{"compound": "Nb2CoNi3", "space_group": "Cmmm", "method": "PET-OMat-S (machine-learned potential)", "G_VRH [GPa]": 76.03, "E_Hill [GPa]": 202.3, "Poisson's ratio (Voigt–Reuss–Hill average)": 0.331, "polycrystalline longitudinal sound velocity [km/s]": 5.806, "transverse acoustic velocity v_T in polycrystalline form [km/s]": 2.921, "elastic-constant Debye temperature T_D [K]": 414.0}